| formula | symmetry | system | method | volume [Å³/atom] |
|---|---|---|---|---|
| Cu2Al2SeSTe2 | C2, no. 5 | uniaxial [010] strain of -1.5% | optB88-vdW | 24.2 |
| VOsPt2 | P4/mmm, no. 123 | - | PET-OMat-S (machine-learned potential) | 14.6 |
| Cu2CdGeS2Te2 | Fmm2, no. 42 | - | SCAN+rVV10 | 23.5 |
| MgNiO2 | Pmmm, no. 47 | uniaxial [001] strain of -4.5% | PBEsol | 8.8 |